First-principles data

When Al6Ga2P7N in Cm, no. 8 is calculated with DFT-PBE, the volumetric mass density is 2.860 g/cc, the mean distance to the closest neighbouring atom is 2.236 angstrom, the a is 13.16 angstrom, the unit cell dimension b is 7.575 angstrom, the cell parameter along the c axis is 6.199 angstrom and the angle between the a and c axes of the conventional cell is 90.13 °.
When A15 Mo3Al in Pm-3n is calculated with DFT (LDA), the DOS within ~0.4 eV of EF is 0.413 states/eV per atom, the Hill-averaged shear modulus GH is 131.6 GPa, the polycrystalline Young's modulus (Hill) is 335.5 GPa, the single-crystal elastic constant C11 is 475.4 GPa, the single-crystal elastic constant C12 is 134.1 GPa and the single-crystal elastic constant C44 is 110.5 GPa.